Simulation summary

formula; space group; system; method; N(E) within ~0.4 eV of E_F [states/eV per atom]
PdRu3Sc4; P4/mmm, no. 123; Pt incorporated on the Pd sublattice, 1 of 4 replaced; r2SCAN+SOC; 0.535